Simulation summary

Calculations on HfS$_{2}$(0001) covered by YAg(110) with r2SCAN+rVV10 yield a minimum atom–atom distance between film and substrate of 2.63 angstrom and an interface dipole barrier of -1.80 eV. Calculations on a Mg(0001) coating on SrF$_{2}$(110) (fluorite type) with r2SCAN+rVV10 yield a metal–substrate distance of 2.37 angstrom. Calculations on the GaSb/ZnTe heterojunction on a (110) InP$_{0.5625}$Sb$_{0.4375}$ substrate with HSE06+SOC yield a VBO (GaSb relative to ZnTe) of 0.774 eV, a calculated bandgap of GaSb of 0.438 eV and a calculated bandgap of ZnTe of 1.841 eV. Measurements on the interface of GaSb with ZnTe find a valence band offset of 0.34 eV (in size, crystalline ZnTe on GaSb(110), photoemission). With r2SCAN with HSE06 band edges, we obtain for RuO2 on ZnS(110) (remark: this method failed a lab check: a barrier's change between two contacts on one III–V crystal; this method failed a lab check: a barrier's change between two nitrides or other such compounds on Si or Ge) a Φ$_{Bn}$ of 1.97 eV and a Φ$_{Bp}$ of 1.39 eV. Calculations on largely disordered NiTl in contact with ZrO$_{2}$, interfacial oxygen 4.5 nm⁻² with DFT (r2SCAN) (remark: a learned potential made the glass; this method failed its lab check) yield an effective workfunction Φ$_{eff}$ of 4.758 eV. With r2SCAN+rVV10, we obtain for BeTe(110) on ZnGeAs$_{2}$(110), lattice match 4 (remark: this method missed its lab check) a VBO (BeTe relative to ZnGeAs$_{2}$) of -0.32 eV and a CBO (BeTe relative to ZnGeAs$_{2}$) of 1.12 eV. Calculations on HfAl$_{3}$ on an AlAs(110) substrate with r2SCAN with HSE06 band edges (remark: this method failed its lab check) yield a Φ$_{Bn}$ of 0.88 eV and a Φ$_{Bp}$ of 1.12 eV. With r2SCAN+rVV10, we obtain for an Au(001) coating on Ta$_{2}$O$_{5}$(110) (B-type pentoxide type) a metal–substrate distance of 2.25 angstrom. Calculations on PbSe(100) covered by ZnSe(110) with r2SCAN+rVV10 yield a work of separation per unit area of 0.30 J/m^2, a minimum atom–atom distance between film and substrate of 2.50 angstrom and an interface dipole barrier of 0.57 eV. With r2SCAN+rVV10, we obtain for SrCuAs(10$\bar{1}$0) covered by LaMg$_{2}$(100) a minimum atom–atom distance between film and substrate of 2.58 angstrom and an interface dipole barrier of 0.12 eV. Calculations on crystalline W3TiN4 on amorphous Al2O3 with 2 O/nm² between them with r2SCAN with HSE06 band edges (remark: a learned potential made the glass; doubtful) yield a Φ$_{Bp}$ of 4.241 eV. Calculations on Pm-3m TmTl(100) on Pnma SrSnO3(010) with r2SCAN+rVV10 yield a minimum atom–atom distance between film and substrate of 2.06 angstrom and an interface dipole barrier of 0.12 eV.